Simulation summary

rhombohedral Li<sub>8</sub>SrSn [R3m, #160] / the learned potential PET-MAD, at its own relaxed structure and not DFT's / V<sub>0</sub> (MLIP-relaxed structure) 22.99 Å³/atom / MLIP formation energy (MLIP-relaxed structures) -0.169 eV per atom / formation energy with respect to competing phases, with relaxations and energies from the same ML interatomic potential 54 meV/atom
cubic ThTc<sub>2</sub> [Fd-3m, #227] / the learned potential PET-MAD, at its own relaxed structure and not DFT's / V<sub>0</sub> (MLIP-relaxed structure) 19.50 Å³/atom / MLIP formation energy (MLIP-relaxed structures) -0.098 eV per atom / formation energy with respect to competing phases, with relaxations and energies from the same ML interatomic potential 41 meV/atom
Ac2NiSn [Fm-3m] / the learned potential PET-OMATPES, at its own relaxed structure and not DFT's / V<sub>0</sub> (MLIP-relaxed structure) 30.45 Å³/atom / MLIP formation energy (MLIP-relaxed structures) -0.305 eV per atom / formation energy with respect to competing phases, with relaxations and energies from the same ML interatomic potential 282 meV/atom
tetragonal LiBaBiTe [P4/nmm, #129] / the learned potential PET-MAD, at its own relaxed structure and not DFT's / V<sub>0</sub> (MLIP-relaxed structure) 32.55 Å³/atom / MLIP formation energy (MLIP-relaxed structures) -1.297 eV per atom / formation energy with respect to competing phases, with relaxations and energies from the same ML interatomic potential 15 meV/atom
tetragonal Li<sub>2</sub>MoFeAl<sub>4</sub> [P4/mmm, #123] / the learned potential PET-OMATPES, at its own relaxed structure and not DFT's / V<sub>0</sub> (MLIP-relaxed structure) 13.92 Å³/atom / MLIP formation energy (MLIP-relaxed structures) -0.143 eV per atom / formation energy with respect to competing phases, with relaxations and energies from the same ML interatomic potential 129 meV/atom
orthorhombic NbCrB<sub>4</sub> [Cmmm, #65] / the learned potential PET-OMATPES, at its own relaxed structure and not DFT's / V<sub>0</sub> (MLIP-relaxed structure) 8.61 Å³/atom / MLIP formation energy (MLIP-relaxed structures) -0.456 eV per atom / formation energy with respect to competing phases, with relaxations and energies from the same ML interatomic potential 110 meV/atom
monoclinic HgCd<sub>3</sub>P<sub>2</sub>I<sub>2</sub> [P2<sub>1</sub>, #4] / the learned potential PET-MAD, at its own relaxed structure and not DFT's / V<sub>0</sub> (MLIP-relaxed structure) 33.33 Å³/atom / MLIP formation energy (MLIP-relaxed structures) -0.359 eV per atom / formation energy with respect to competing phases, with relaxations and energies from the same ML interatomic potential 18 meV/atom
rhombohedral Pb<sub>2</sub>AcF<sub>7</sub> [R3m, #160] / the learned potential PET-MAD, at its own relaxed structure and not DFT's / V<sub>0</sub> (MLIP-relaxed structure) 16.34 Å³/atom / MLIP formation energy (MLIP-relaxed structures) -3.365 eV per atom / formation energy with respect to competing phases, with relaxations and energies from the same ML interatomic potential 28 meV/atom
La2I [P-3m1] / the learned potential PET-MAD, at its own relaxed structure and not DFT's / V<sub>0</sub> (MLIP-relaxed structure) 37.45 Å³/atom / MLIP formation energy (MLIP-relaxed structures) -0.771 eV per atom / formation energy with respect to competing phases, with relaxations and energies from the same ML interatomic potential 30 meV/atom
orthorhombic WOs [Pmma, #51] / the learned potential PET-MAD, at its own relaxed structure and not DFT's / V<sub>0</sub> (MLIP-relaxed structure) 14.96 Å³/atom / MLIP formation energy (MLIP-relaxed structures) 0.074 eV per atom / formation energy with respect to competing phases, with relaxations and energies from the same ML interatomic potential 91 meV/atom
cubic CoAl<sub>2</sub> [Fm-3m, #225] / the learned potential PET-OMATPES, at its own relaxed structure and not DFT's / V<sub>0</sub> (MLIP-relaxed structure) 14.75 Å³/atom / MLIP formation energy (MLIP-relaxed structures) -0.230 eV per atom / formation energy with respect to competing phases, with relaxations and energies from the same ML interatomic potential 225 meV/atom
CuAl2Se3Br2 [P-3m1] / the learned potential PET-MAD, at its own relaxed structure and not DFT's / V<sub>0</sub> (MLIP-relaxed structure) 26.71 Å³/atom / MLIP formation energy (MLIP-relaxed structures) -0.884 eV per atom / formation energy with respect to competing phases, with relaxations and energies from the same ML interatomic potential 30 meV/atom
rhombohedral Nb<sub>2</sub>CCl<sub>2</sub> [R-3m, #166] / the learned potential PET-MAD, at its own relaxed structure and not DFT's / V<sub>0</sub> (MLIP-relaxed structure) 16.25 Å³/atom / MLIP formation energy (MLIP-relaxed structures) -1.106 eV per atom / formation energy with respect to competing phases, with relaxations and energies from the same ML interatomic potential 125 meV/atom
orthorhombic Ca<sub>2</sub>WH<sub>7</sub> [Imm2, #44] / the learned potential PET-MAD, at its own relaxed structure and not DFT's / V<sub>0</sub> (MLIP-relaxed structure) 10.99 Å³/atom / MLIP formation energy (MLIP-relaxed structures) -0.378 eV per atom / formation energy with respect to competing phases, with relaxations and energies from the same ML interatomic potential 28 meV/atom
tetragonal LuHfNiIr<sub>5</sub> [P4/mmm, #123] / the learned potential PET-OMATPES, at its own relaxed structure and not DFT's / V<sub>0</sub> (MLIP-relaxed structure) 15.25 Å³/atom / MLIP formation energy (MLIP-relaxed structures) -0.708 eV per atom / formation energy with respect to competing phases, with relaxations and energies from the same ML interatomic potential 85 meV/atom
Be [P63/mmc] / the learned potential PET-MAD, at its own relaxed structure and not DFT's / V<sub>0</sub> (MLIP-relaxed structure) 8.12 Å³/atom / MLIP formation energy (MLIP-relaxed structures) 0.089 eV per atom / formation energy with respect to competing phases, with relaxations and energies from the same ML interatomic potential 89 meV/atom
triclinic RbSbSi<sub>2</sub>Te<sub>6</sub> [P1, #1] / the learned potential PET-MAD, at its own relaxed structure and not DFT's / V<sub>0</sub> (MLIP-relaxed structure) 38.14 Å³/atom / MLIP formation energy (MLIP-relaxed structures) -0.337 eV per atom / formation energy with respect to competing phases, with relaxations and energies from the same ML interatomic potential 39 meV/atom
trigonal Hg<sub>5</sub>Cd<sub>3</sub>Se<sub>4</sub> [P3m1, #156] / the learned potential PET-MAD, at its own relaxed structure and not DFT's / V<sub>0</sub> (MLIP-relaxed structure) 28.09 Å³/atom / MLIP formation energy (MLIP-relaxed structures) -0.382 eV per atom / formation energy with respect to competing phases, with relaxations and energies from the same ML interatomic potential 44 meV/atom
trigonal In<sub>3</sub>NbF<sub>6</sub> [P-3, #147] / the learned potential PET-MAD, at its own relaxed structure and not DFT's / V<sub>0</sub> (MLIP-relaxed structure) 18.29 Å³/atom / MLIP formation energy (MLIP-relaxed structures) -2.329 eV per atom / formation energy with respect to competing phases, with relaxations and energies from the same ML interatomic potential 92 meV/atom